Simulation summary

Calculations on TaV3Pt4 (I4/mmm, No. 139) with RPA@r²SCAN yield an energy of mixing from VPt and TaPt in the P4/mmm structure of 0.789 meV/atom.